Calculated properties

With PBEsol, we obtain for Nb₂V₃Mo [R3̄m] (under biaxial strain of -1% in the (0001) plane) a volume of 15.1 Å^3/atom. Calculations on MnTe2 [Cmce] (-1.6% biaxial strain in the (001) plane) with LDA yield a DOS near EF (about ±0.2 eV) of 0.657 states/eV per atom, a spin polarisation near the Fermi level of -39.88 %, a maximum spin magnetic moment on a single atom of 2.204 μB, a strain-induced change in total energy of 2.669 meV per atom and a mean in-plane stress (negative in compression) of -1.091 GPa. In experiments on unstrained MnTe2 (cubic, Pa-3), the ordered moment is 5 μB (for Mn, 4.2 K). Calculations on CdPbSeTe [P4/nmm] with PBEsol (remark: doubtful: the gap is so narrow that the bands may be crossed or inverted) yield a calculated lowest direct bandgap of 0.891 eV. Calculations on Sr₂Bi₂O₇ [C2/m] with HSE06+BSE yield a lowest direct exciton binding energy of 1.113 eV and a lowest dipole-allowed exciton energy of 1.953 eV. With PBEsol, we obtain for Ba₂SrRuSe₆ [I4/m] a net spin moment of 0.08 μB per atom. With HSE06, we obtain for MgSnPSb [I2₁2₁2₁] (lattice parameters set to MgSnPAs values) a calculated E_gap of 1.18 eV. Calculations on SrCaSSe [R3m] with PBEsol yield a bulk elastic modulus of 53 GPa. Calculations on Mo2CoGe [F-43m] with LDA yield a heat of formation of 0.09 eV/atom.